Simulation summary

DFT-PBEsol run on Mn2IrSi [F-43m], (110) surface, 6.1 Å film (remark: doubtful) finished: density of states within about 0.2 eV of the Fermi level = 0.964 states/eV per atom, spin polarisation near the Fermi level = -2.39 %, largest spin moment on one atom = 3.178 μB
BEEF-vdW run on Mn4RhCo3 [I4/mmm], (100) surface, 10.1 Å film finished: density of states within about 0.2 eV of the Fermi level = 1.009 states/eV per atom, spin polarisation near the Fermi level = 33.18 %, largest spin moment on one atom = 3.482 μB
DFT-PBEsol run on RhLaP(11-20) surface [P6_3/mmc], 4.1 Å film finished: density of states within about 0.2 eV of the Fermi level = 1.278 states/eV per atom
DFT-PBEsol run on Pd2ZrMg(110) surface [Fm-3m], 6.9 Å film (remark: doubtful) finished: density of states within about 0.2 eV of the Fermi level = 0.750 states/eV per atom
DFT-PBEsol run on orthorhombic TiGdO3(100) surface, 8.4 Å film (remark: doubtful) finished: density of states within about 0.2 eV of the Fermi level = 0.431 states/eV per atom, spin polarisation near the Fermi level = -86.09 %, largest spin moment on one atom = 6.728 μB
PBEsol+SOC run on TaMgGe, (001)-oriented film, about 14 Å thick (on the ordered crystal's own axes), with In for the outermost Mg finished: density of states within about 0.2 eV of the Fermi level = 0.566 states/eV per atom
DFT-PBEsol run on PdRhSc2(110) surface [P4/mmm], 11.3 Å film finished: density of states within about 0.2 eV of the Fermi level = 0.630 states/eV per atom
WC run on Ni8W [I4/mmm] finished: density of states within about 0.2 eV of the Fermi level = 1.232 states/eV per atom
DFT-PBEsol run on Ti2Ag5 [I4/mmm] finished: density of states within about 0.2 eV of the Fermi level = 0.384 states/eV per atom
DFT-r2SCAN run on Ga5Co2Ba(010) surface [Immm], 17.2 Å film finished: density of states within about 0.2 eV of the Fermi level = 0.459 states/eV per atom
DFT-PBEsol run on PdAuSnBi [P3m1], (11-20) surface, 6.4 Å film (remark: doubtful) finished: density of states within about 0.2 eV of the Fermi level = 0.698 states/eV per atom
MS1 run on AlAu2Sr2(100) surface [Fdd2], 10.8 Å film finished: density of states within about 0.2 eV of the Fermi level = 0.491 states/eV per atom
BLYP run on Y3Sb2Te [P-3m1] finished: density of states within about 0.2 eV of the Fermi level = 0.329 states/eV per atom
DFT-HSE06 run on HfNbCSn(11-20) surface [P-3m1], 4.9 Å film finished: density of states within about 0.2 eV of the Fermi level = 0.440 states/eV per atom
DFT-HSE06 run on V5Ge [Cmmm], (010) surface, 18.4 Å film finished: density of states within about 0.2 eV of the Fermi level = 0.548 states/eV per atom
r²SCAN+SOC run on BiCuSr [R3m] finished: density of states within about 0.2 eV of the Fermi level = 0.141 states/eV per atom
DFT-HSE06 run on BiMg5(10-10) surface [R32], 4.8 Å film (remark: doubtful) finished: density of states within about 0.2 eV of the Fermi level = 0.286 states/eV per atom
optB88-vdW run on Rh5Cr [P-62m] finished: density of states within about 0.2 eV of the Fermi level = 1.193 states/eV per atom
DFT-PBEsol run on Y3C(010) surface [Immm], 9.9 Å film finished: density of states within about 0.2 eV of the Fermi level = 1.089 states/eV per atom
vdW-DF3-opt2 run on NiTi2, (101)-oriented film, about 14 Å thick ({310} on the underlying cubic axes), with Zr for the outermost Ti finished: density of states within about 0.2 eV of the Fermi level = 0.919 states/eV per atom
DFT-r2SCAN run on Bi2In3Sr2(100) surface [C2/m], 5.6 Å film finished: density of states within about 0.2 eV of the Fermi level = 0.302 states/eV per atom
DFT-PBEsol run on ZnBa(110) surface [Pm-3m], 16.9 Å film finished: density of states within about 0.2 eV of the Fermi level = 0.862 states/eV per atom
DFT-r2SCAN run on Pt3Cu [P4/mmm] finished: density of states within about 0.2 eV of the Fermi level = 1.333 states/eV per atom, mean Fermi velocity = 3.481 10⁵ m/s
mTASK run on Ir2Hf2La(100) surface [I4/mmm], 8.9 Å film finished: density of states within about 0.2 eV of the Fermi level = 1.072 states/eV per atom